Simulation summary

HSE06 predicts that Pb3Si2Sn3 (space group P3m1) has a V/N of 33.0 Å3/atom.

HSE06 predicts that AgH6IrKRb (space group F-43m) has a V/N of 13.9 Å3/atom.

LC-ωPBE predicts that Al6AsP3Sb2 (space group P3m1) (+1% uniaxial strain along [0001]) has a calculated smallest direct gap of 5.429 eV.

vdW-DF-cx gives CsNaTe (space group P-6m2) a formation enthalpy of -1.10 eV atom⁻¹.

LDA (VWN)+SOC gives MgNiY2 (space group P4/mmm) a DOS within ~0.2 eV of E_F of 0.728 states/eV per atom.

PBEsol predicts that AlCsSi (space group P-6m2) (remark: without LO-TO splitting) has a highest Γ-point phonon frequency of 428 cm-1.

DD-r2SCANH predicts that AsBaCa2P (space group P4mm) has a calculated smallest direct gap of 3.012 eV.

BEEF-vdW gives TiRh3 (space group Pm-3m) (-1.5% uniaxial strain along [111]) a lowest zone-center optical phonon frequency (negative if imaginary) of 161.6 cm-1.